First-principles data

monoclinic Y₂Sc₄Si₆O₂₁ (C2)
functional: derived from first-order quasi-harmonic phonons in HSE06 (with r2SCAN's k-mesh correction)
HSE06-calculated strength of the thermoelastic relaxation at 300 K: 1.69 parts per thousand